mullite-type BiMn2O5 (temp. 300 K) was studied in r2SCAN+U, where its force from third-order IFCs as % of that from second-order IFCs at classical thermal displacements equals 14, its percentage share of four-phonon interactions in the scattering of heat-conducting phonons equals 6 and its coherence contribution to lattice thermal conductivity in percent equals 9.
Within DFT-r2SCAN, Cu2Cr3HfS8 [Pmna, orthorhombic] (temp. 300 K) is found to have a force from third-order IFCs as % of that from second-order IFCs at classical thermal displacements of 18, a percentage share of four-phonon interactions in the scattering of heat-conducting phonons of 6 and a coherence contribution to lattice thermal conductivity in percent of 2.
Within DFT-r2SCAN, Ba3Pt2ZrO9 [P6_3/mmc, hexagonal] (temp. 300 K) is found to have a force from third-order IFCs as % of that from second-order IFCs at classical thermal displacements of 14, a percentage share of four-phonon interactions in the scattering of heat-conducting phonons of 12 and a coherence contribution to lattice thermal conductivity in percent of 13.
Within r2SCAN+rVV10, IrSbSe4 [C2/m, monoclinic] (temp. 300 K) is found to have a force from third-order IFCs as % of that from second-order IFCs at classical thermal displacements of 14, a percentage share of four-phonon interactions in the scattering of heat-conducting phonons of 5 and a coherence contribution to lattice thermal conductivity in percent of 0.00.
Within DFT-r2SCAN, La2CuRhO6 [R-3, rhombohedral] (temp. 300 K) is found to have a force from third-order IFCs as % of that from second-order IFCs at classical thermal displacements of 17, a percentage share of four-phonon interactions in the scattering of heat-conducting phonons of 23 and a coherence contribution to lattice thermal conductivity in percent of 25.
BaCa2As2 [P-3m1, trigonal] (temp. 600 K) was studied in r2SCAN+rVV10, where its force from third-order IFCs as % of that from second-order IFCs at classical thermal displacements equals 26, its percentage share of four-phonon interactions in the scattering of heat-conducting phonons equals 13 and its coherence contribution to lattice thermal conductivity in percent equals 5.
half-Heusler TiIrAs [F-43m] (at 300 K) was studied in DFT-r2SCAN, where its force from third-order IFCs as % of that from second-order IFCs at classical thermal displacements equals 13, its percentage share of four-phonon interactions in the scattering of heat-conducting phonons equals 3 and its coherence contribution to lattice thermal conductivity in percent equals 1.
RbLaSe4 [P4/nbm, tetragonal] (temp. 300 K) was studied in r2SCAN+rVV10, where its force from third-order IFCs as % of that from second-order IFCs at classical thermal displacements equals 22, its percentage share of four-phonon interactions in the scattering of heat-conducting phonons equals 9 and its coherence contribution to lattice thermal conductivity in percent equals 9.